Computed values

| crystal | symmetry | theory | B0 [GPa] |
|---|---|---|---|
| TaW2Mo4 | Cm | PBEsol | 283 |